Calculated properties

Formula & Case & Functional & Remark & Nearest surface Al distance from adsorbate C [Å] & Nearest surface Ni distance from adsorbate C [Å] & d(C–H) in the adsorbate [Å] \\
\hline
CH₃ on CH₃-precovered (7.5 nm⁻²) Al/Ni-terminated NiAl(110) & surface cell area 0.94 nm² & rev-vdW-DF2 & the layer rearranges into a lower form than its reference & 2.16 & 2.26 & 1.11 \\